Simulation summary

According to HSEsol+SOC, InAgAu2 (space group I-4m2) has an electronic density of states near the Fermi level (within about 0.2 eV) of 0.258 states/eV per atom and a ⟨vF⟩ of 11.97 10⁵ m/s.
At the HISS level, the (101) facet of Ti2Sr3O6 (space group I4/mmm) (11.5 Å film) shows an electronic density of states near the Fermi level (within about 0.2 eV) of 0.183 states/eV per atom.
At the WC level, a (100) film of Au5Cu (about 10 Å thick) (remark: doubtful) shows an electronic density of states near the Fermi level (within about 0.2 eV) of 0.338 states/eV per atom.
According to r2SCAN+SOC, Mo2WNb3 (space group Cmmm) has an electronic density of states near the Fermi level (within about 0.2 eV) of 0.614 states/eV per atom.
At the r2SCAN+D3(BJ) level, a sheet of VSnS4 (space group C2/m) (1 layer) shows an electronic density of states near the Fermi level (within about 0.2 eV) of 0.239 states/eV per atom, a spin polarisation near the Fermi level of 80.65 % and a largest local magnetic moment (spin contribution) of 1.147 Bohr magnetons.
According to LDA, In2CuAgNi2 (space group P3m1) has an electronic density of states near the Fermi level (within about 0.2 eV) of 0.470 states/eV per atom.
At the HSE12 level, the (101) facet of ZnNb4Si (space group P4/mcc) (7.8 Å film) shows an electronic density of states near the Fermi level (within about 0.2 eV) of 0.468 states/eV per atom.
According to HISS, Sc3Rh2Al (space group P4/mmm) (remark: doubtful) has an electronic density of states near the Fermi level (within about 0.2 eV) of 0.255 states/eV per atom.
According to PBEsol, a (100) film of TaIr2Ga (about 8 Å thick ({110} on the underlying tetragonal axes), with Cd for the outermost Ga) (remark: doubtful) has an electronic density of states near the Fermi level (within about 0.2 eV) of 0.758 states/eV per atom.
At the vdW-DF2 level, the (100) facet of InCuAg3 (space group Pnma) (13.9 Å film) (remark: doubtful) shows an electronic density of states near the Fermi level (within about 0.2 eV) of 0.319 states/eV per atom.
At the PBEsol level, the (001) facet of W6Ta5Ti (space group Immm) (13.6 Å film) shows an electronic density of states near the Fermi level (within about 0.2 eV) of 0.946 states/eV per atom.
At the PBEsol level, the (100) facet of CuAsSe (space group Pnma) (11.6 Å film) shows an electronic density of states near the Fermi level (within about 0.2 eV) of 0.086 states/eV per atom.
At the PBEsol+D3(BJ) level, CsCl-type AgLa shows an electronic density of states near the Fermi level (within about 0.2 eV) of 1.107 states/eV per atom and a ⟨vF⟩ of 4.424 10⁵ m/s.
According to PBEsol, Ti4GeC2Bi (space group P-6m2) has an electronic density of states near the Fermi level (within about 0.2 eV) of 0.570 states/eV per atom, a Hill shear modulus of 81.30 GPa, an aggregate Young's modulus Y (VRH) of 204.3 GPa, a C11 of 263.1 GPa, a C12 of 107.7 GPa and a C13 of 74.03 GPa.
At the HSE06 level, V2Ta3C5 (space group I4/mmm) shows an electronic density of states near the Fermi level (within about 0.2 eV) of 0.395 states/eV per atom.
At the PBEsol level, a slab cut parallel to the (100) plane of ZnRuBaP (about 8 Å thick (on the ordered crystal's own axes), with Os for the outermost Ru) shows an electronic density of states near the Fermi level (within about 0.2 eV) of 0.557 states/eV per atom.
At the MS1 level, a free-standing 2D crystal of germanium(II) telluride (space group R-3m) (4 layers) shows an electronic density of states near the Fermi level (within about 0.2 eV) of 0.046 states/eV per atom.
At the HISS level, a (100) film of SrPdAl3 (about 13 Å thick) (remark: doubtful) shows an electronic density of states near the Fermi level (within about 0.2 eV) of 0.394 states/eV per atom.
According to TASK, the (101) facet of tungsten digermanide (space group I4/mmm) (6.1 Å film) has an electronic density of states near the Fermi level (within about 0.2 eV) of 0.605 states/eV per atom.
At the SOGGA level, Ag8Pt (space group I4/mmm) shows an electronic density of states near the Fermi level (within about 0.2 eV) of 0.261 states/eV per atom.
According to LDA, the (10-10) facet of Al2Ga3Y (space group P-3m1) (7.8 Å film) has an electronic density of states near the Fermi level (within about 0.2 eV) of 0.382 states/eV per atom.
According to HSE03, the (11-20) facet of ordered Hf2CSi0.5Ge0.5 (space group P-6m2) (6.5 Å film) (remark: doubtful: the cell's symmetry or starting geometry may have kept it from a lower structure) has an electronic density of states near the Fermi level (within about 0.2 eV) of 0.518 states/eV per atom.
According to rMS-RPBEl, a slab cut parallel to the (10-10) plane of ordered Ba0.5Sr0.5 (about 11 Å thick, with Cs for the outermost Ba) has an electronic density of states near the Fermi level (within about 0.2 eV) of 1.672 states/eV per atom.
At the PBEsol level, the (11-20) surface of SrPtGa (space group P-6m2) (4.3 Å film) (remark: doubtful) shows an electronic density of states near the Fermi level (within about 0.2 eV) of 0.490 states/eV per atom.
At the PBEsol level, the (001) facet of Fe4Mo (space group I4/mmm) (14.5 Å film) shows an electronic density of states near the Fermi level (within about 0.2 eV) of 1.008 states/eV per atom, a spin polarisation near the Fermi level of -16.95 % and a largest local magnetic moment (spin contribution) of 2.911 Bohr magnetons.
According to LDA, MnTlCs2Cl6 (space group Fm-3m) has an electronic density of states near the Fermi level (within about 0.2 eV) of 0.232 states/eV per atom, a spin polarisation near the Fermi level of 100 % and a largest local magnetic moment (spin contribution) of 3.872 Bohr magnetons.
According to r2SCAN, the (001) surface of ScRhAs (space group Pnma) (15.0 Å film) has an electronic density of states near the Fermi level (within about 0.2 eV) of 0.718 states/eV per atom.
According to PBEsol, the (100) surface of ZnVO3 (space group Pnma) (5.1 Å film) has an electronic density of states near the Fermi level (within about 0.2 eV) of 0.496 states/eV per atom, a spin polarisation near the Fermi level of 99.83 % and a largest local magnetic moment (spin contribution) of 0.760 Bohr magnetons.
At the r2SCAN level, a slab cut parallel to the (100) plane of Zn3AuCa (about 8 Å thick, with Cu for the outermost Au) shows an electronic density of states near the Fermi level (within about 0.2 eV) of 0.481 states/eV per atom.
At the r2SCAN+SOC level, Sn2Rh2Sr (space group I4/mmm) shows an electronic density of states near the Fermi level (within about 0.2 eV) of 0.377 states/eV per atom.
At the rev-vdW-DF2 level, the (11-20) facet of BiAlS2 (space group R-3m) (5.2 Å film) shows an electronic density of states near the Fermi level (within about 0.2 eV) of 0.060 states/eV per atom.
According to HSE06, a (111) film of NbW (about 7 Å thick, with Ta for the outermost Nb) has an electronic density of states near the Fermi level (within about 0.2 eV) of 1.006 states/eV per atom.